Calculated properties

1. InGa₇N₇As (Pm), neutral V_{N} (site 5 of 7), supercell of 32 atoms: PBEsol electronic DOS in a window of about ±0.4 eV centered on the Fermi energy 0.122 states/eV per atom